{"compound": "Ag16Cd8Si7CS32", "space_group": "Cm", "method": "r²SCANh", "computed VBM–CBM gap [eV]": 2.1}